Computed values

formula & symmetry & theory & remark & result \\
\hline
BaSr3Pt2I2 & Pm, No. 6 & r²SCAN & - & compression modulus 31 GPa \\
MnBeZn2O4 & I-42m, No. 121 & GGA-PBEsol & without LO-TO splitting & top zone-centre optical mode 663 1/cm \\
MgZn4Se4Te & Imm2, No. 44 & TM & - & direction-averaged hole mass mh (harmonic mean) 0.663 m₀ \\
VWTi2Si4 & Pmm2, No. 25 & GGA-PBEsol & without LO-TO splitting & top zone-centre optical mode 435 1/cm \\